First-principles data

| formula | symmetry | case | functional | work function φ [eV] |
|---|---|---|---|---|
| Pd8AgZn2 | Immm, orthorhombic | (010) surface, film thickness 10.3 Å | optB88-vdW | 5.18 |
| Ca3YZr2N6 | - | (010)-oriented film, thickness ≈ 10 Å, indexed as {11-20} in the underlying hexagonal cell, Cd substituted for the outermost Ca | DFT-r2SCAN | 5.06 |
| Li2PtAl | F-43m | (110) surface, 10.6 Å film | DFT-PBEsol | 3.85 |
| Sc2Te | C2/m | (100) surface, 22.5 Å film | DFT (LDA) | 3.74 |